Calculated properties

ClF3 adsorption on fluorinated rutile-phase SnO2(110) (4.7 F_t and 4.7 F_br per nm²), non-dissociative adsorption, θ = 0.78 nm⁻² / r²SCAN+rVV10 / net Bader charge on the adsorbate 0.02 e / vacuum level shift on adsorption -0.74 eV